First-principles data

According to DFT-r2SCAN, an O atom (neighbours Ga at 1.90 Å (which has 5 O), Zn at 1.99 Å (3 O), In at 2.20 Å (5 O), In at 2.22 Å (5 O); 2.56 Å from the defect) at interstitial H (charge -1; as H on metal; nearest metals Zn at 1.8 Å, In at 1.9 Å, Ga at 2.9 Å, Zn at 2.9 Å and In at 3.1 Å) in amorphous InGaZnO_x (In/Ga/Zn molar ratio 1/4/1) (remark: such values missed their lab check; a learned potential made the glass; usually not the lowest form at this charge) has a C_Q (e²qQ/h) of ¹⁷O of 3.03 MHz and an asymmetry parameter η of the electric field gradient tensor of 0.51.
According to r2SCAN with half a core hole, an O atom (neighbours Zn at 1.94 Å (which has 5 O), Zn at 2.01 Å (4 O), In at 2.21 Å (6 O), In at 2.21 Å (5 O); 3.73 Å from the defect) at an O vacancy (charge 0; the missing O was bonded to 1 Ga and 3 Zn; nearest metals Ga at 1.6 Å, Zn at 1.7 Å, Zn at 1.9 Å, Zn at 2.4 Å and Zn at 3.4 Å) in amorphous InGaZnO_x (In/Ga/Zn molar ratio 2/1/3) (remark: such values missed their lab check; a learned potential made the glass) has an O K-edge absorption onset shift relative to the same atom without the defect of -0.39 eV and an O K-edge NEXAFS centroid shift referenced to the same atom without the defect of -0.07 eV.
According to DFT-HSE06, a B–F defect pair (B(Si)–F(i)) in 4H-SiC (4H, defect at Si(k), charge state -1 with S = 1/2, symmetry close to C1) (remark: this charge is never the stable one) has a total net spin on boron atoms of 0.01 electrons, a total net spin on carbon atoms of 0.76 electrons, a total net spin on fluorine atoms of 0.08 electrons and a total net spin on silicon atoms of 0.15 electrons.
According to DFT-r2SCAN, vacancy-mediated Nb diffusion in Ti2AlC in P6_3/mmc (occupying the Al lattice site, associated with a missing Al atom) has a Bader charge of Nb in the lowest-energy configuration of -0.72 e, a μ(Nb) in the lowest-energy state of 0.01 μB, a ground-state relaxation volume of -0.3 Å³, a shortest Nb-Ti distance in the lowest-energy state of 2.75 Å and a shortest Nb-Al distance in the lowest-energy state of 2.88 Å.
At the rev-vdW-DF2 level, nitrogen adatom on free-standing single-layer 1T-ZrSe2 (remark: the same atoms are lower as another defect; such values missed their lab check) shows a (+/0) thermodynamic transition level above the valence band edge of 0.10 eV, a (+/0) thermodynamic transition level below the conduction band edge of 0.35 eV and a Fermi-level position of the +1/0 charge-state transition, with the vacuum level as zero of -5.66 eV.
According to rev-vdW-DF2//r2SCAN+rVV10, the ligand transfer F* + SiCl4 → Cl* + SiFCl3, which hands Cl to a top Ga atom (originally bonded to 5 F; already with 2 Cl in place of as many F) on fivefold site of GaF3(01-12) (2.01 nm^2 surface supercell) (remark: r2SCAN+rVV10 missed its lab check on barriers; a higher saddle may lie on the way; other bonds change too) has an activation energy barrier, intermediate as reference of 0.58 eV, a TS energy relative to separated reactants of 0.02 eV, a reverse barrier height referenced to the adsorbed products of 0.79 eV and an overall activation energy with desorption included, taken as the largest climb from any state to a later one of 0.58 eV.
At the rev-vdW-DF2 level, the reaction Ir(C2H4)2(acac)* → Ir(CH3C(O)CC(CH3)O)(C2H4)2* + H* on Ir(211) precovered with 7.7 O per nm² (1.82 nm² cell, acac: acetylacetonate) (remark: this method missed its lab check on clean surfaces' barriers) shows an activation energy (Ea) relative to the adsorbed reactant state of 1.59 eV, a transition-state energy referenced to the vapor-phase reactant of -0.58 eV and a coverage-induced shift of the transition-state energy from its clean-surface value, both relative to the gas phase of 1.79 eV.
At the HISS level, Tc on the Ti site (TcTi) in tetragonal SrTiO3 in I4/mcm (total spin moment of 3 μB in the 0 charge state and 2 μB in the -1 charge state) (remark: depends on the cell's size; may include a distortion of the host itself; from an extrapolated curve; such barriers missed their lab check, and real ones can be far lower) shows a non-radiative electron-capture barrier by Marcus theory, starting from charge state 0 of 0.10 eV.